Calculated properties

amorphous Si3N4 with 4.3×10¹⁴ cm⁻² NH2 and 4.3×10¹⁴ cm⁻² NH, reaction N-H* + Ru(acac)3 → N-Ru(acac)2* + Hacac (Ru(acac)3 = tris(acetylacetonato)ruthenium) at a full inhibitor layer of acetic acid (bound by AcOH + NH2* → C2H3O2* + NH3; 4.3 per nm²), 1.16 nm² slab cell, gas phase at 10 Pa
functional: transition-state theory on optB88-vdW//r2SCAN+rVV10
remark: not checked against measurements; crowded by its periodic images; from a constrained structure, not a true saddle; its edge-sharing tetrahedra may be unusually reactive; one patch of a glass that a learned potential made; the slab has a lower form; with estimated vibrations
Arrhenius E_a of the reaction from the adsorbed state at 250 °C: 3.84 eV
log10 of the surface reaction rate constant relative to the adsorbed state, k in s⁻¹, T = 250 °C: -25.4

amorphous SiO2 with 4.1 OH per nm², reaction CCTBA → Co2(CO)5(C6H10)* + CO (CCTBA = dicobalt hexacarbonyl tert-butylacetylene), 1.45 nm² cell, gas at 10 Pa
functional: transition-state theory on optB88-vdW//r2SCAN+rVV10
remark: r2SCAN+rVV10 missed its lab check on sticking probabilities; a lower path may exist; one patch of a glass that a learned potential made; the saddle may be that of another motion; the slab has a lower form
Arrhenius E_a of the reaction from the adsorbed state at 250 °C: 1.68 eV
log10 of the surface reaction rate constant relative to the adsorbed state, k in s⁻¹, T = 250 °C: -1.0
log10 of the back-reaction rate constant in s⁻¹ at 250 °C: 9.6
log10 of the reaction probability per surface collision at 250 °C: -8.6

clean (110) facet of W, reaction Hf(NMe2)4 → C8H23HfN4* + H* (by C-H scission; Hf(NMe2)4 = tetrakis(dimethylamido)hafnium) at a full inhibitor layer of C6H6 (bound by C6H6 → C6H5* + ½ H2; 2.7 per nm²), less one molecule per cell,, 1.48 nm² slab cell, gas phase at 10 Pa
functional: transition-state theory on r2SCAN+rVV10
remark: not checked against measurements; with estimated vibrations
Arrhenius E_a of the reaction from the adsorbed state at 250 °C: 0.62 eV
log10 of the attempt frequency for reaction from the adsorbed state in s⁻¹ at 250 °C: 13.1
log10 of the surface reaction rate constant relative to the adsorbed state, k in s⁻¹, T = 250 °C: 7.1
log10 of the back-reaction rate constant in s⁻¹ at 250 °C: 0.4
log10 of the reaction probability per surface collision at 250 °C: -3.1

non-crystalline Al2O3 with 7.2 surface OH groups per square nanometer, reaction [C6H6N]* + Mo(cht)(CO)3 → [C6H6N]Mo(cht)(CO)2* + CO (Mo(cht)(CO)3 = tricarbonyl(cycloheptatriene)molybdenum) at a full inhibitor layer of aniline (bound by aniline + OH* → C6H6N* + H2O; 4.5 per nm²), less one molecule per cell,, 1.11 nm² slab cell, gas phase at 10 Pa
functional: transition-state theory on optB88-vdW//r2SCAN+rVV10
remark: not checked against measurements; a spectator ligand has slipped on or left its metal; from a constrained structure, not a true saddle; one patch of a glass that a learned potential made; the slab has a lower form; with estimated vibrations
Arrhenius E_a of the reaction from the adsorbed state at 250 °C: 2.16 eV
log10 of the surface reaction rate constant relative to the adsorbed state, k in s⁻¹, T = 250 °C: -8.9
log10 of the reaction probability per surface collision at 250 °C: -19.7

clean (0001) facet of Ru, reaction [C4H9S]* + AlCl3 → Cl* + [C4H9S]AlCl2 at a full inhibitor layer of butanethiol (bound by BuSH → C4H9S* + ½ H2; 5.7 per nm²), 1.57 nm² slab cell, gas phase at 10 Pa
functional: transition-state theory on r2SCAN+rVV10
remark: not checked against measurements; from a constrained structure, not a true saddle; the top may be a constrained point on the way into the layer; with estimated vibrations
Arrhenius E_a of the reaction from the adsorbed state at 250 °C: 1.92 eV
log10 of the attempt frequency for reaction from the adsorbed state in s⁻¹ at 250 °C: 13.5
log10 of the surface reaction rate constant relative to the adsorbed state, k in s⁻¹, T = 250 °C: -5.0
log10 of the back-reaction rate constant in s⁻¹ at 250 °C: 4.5
log10 of the reaction probability per surface collision at 250 °C: -17.7

bare Cu(111), reaction RuCp2 → C10H9Ru* + H* (by C-H scission; RuCp2 = bis(cyclopentadienyl)ruthenium) at a full inhibitor layer of 3-hexyne (bound by hexyne → C6H9* + ½ H2; 2.7 per nm²), 1.48 nm² cell, gas at 10 Pa
functional: transition-state theory on rev-vdW-DF2//r2SCAN+rVV10
remark: not checked against measurements; an unconfirmed saddle; the inhibitors move aside, over an unknown barrier; with estimated vibrations
Arrhenius E_a of the reaction from the adsorbed state at 250 °C: 1.94 eV
log10 of the surface reaction rate constant relative to the adsorbed state, k in s⁻¹, T = 250 °C: -6.0
log10 of the back-reaction rate constant in s⁻¹ at 250 °C: 5.1
log10 of the reaction probability per surface collision at 250 °C: -18.5